Computed values

Ca3Pd3Ge [Cmcm, No. 63] by r2SCAN -> resistivity times mean free path along worst axis 36.9 ×10⁻¹⁶ Ω m²
Co2Ni3 [I4/mmm, No. 139] by r2SCAN -> resistivity times mean free path along worst axis 9.39 ×10⁻¹⁶ Ω m², spin polarisation of current 52 %
Sc4GaSnN [Cmcm] by r2SCAN -> resistivity times mean free path along worst axis 196 ×10⁻¹⁶ Ω m²
Sr3Rh3P [C2/m, No. 12] by r2SCAN -> resistivity times mean free path along worst axis 42.9 ×10⁻¹⁶ Ω m²
SrHf4S8 [R-3m, No. 166] by r2SCAN -> resistivity times mean free path along worst axis 249 ×10⁻¹⁶ Ω m²
Ni5Ti(PO4)6 [R3] by r²SCAN+U -> resistivity times mean free path along worst axis 134 ×10⁻¹⁶ Ω m², spin polarisation of current -100 %
Ti4IrC2 [Cmcm, No. 63] by r2SCAN -> resistivity times mean free path along worst axis 39.0 ×10⁻¹⁶ Ω m²
YbPt2B [P6222, No. 180] by r2SCAN -> resistivity times mean free path along worst axis 30.0 ×10⁻¹⁶ Ω m², spin polarisation of current 24 %